According to HSE06, a substitutional Cr impurity at the Al site in sapphire (alumina) (charge 0, spin 3/2, about C3 symmetry, nucleus: Al with 6 O at 1.85 to 1.97 Å, 2.8 Å from the atom with the most spin, mean of 3 alike) (remark: the isotropic part lacks core polarization) has an isotropic hyperfine parameter a for ²⁷Al of 3.38 MHz and a ²⁷Al anisotropic hyperfine constant b (A∥ = a + 2b) of 0.91 MHz.
At the r2SCAN on HSE06 geometries level, a N interstitial in wurtzite aluminum nitride (charge -2, spin 1/2, about Cs symmetry, nucleus: Al with 5 N at 1.92 to 2.06 Å, 1.97 Å from the atom with the most spin) (remark: this charge is never the stable one; the isotropic part lacks core polarization) shows an isotropic hyperfine parameter a for ²⁷Al of 9.06 MHz and a ²⁷Al anisotropic hyperfine constant b (A∥ = a + 2b) of 4.81 MHz.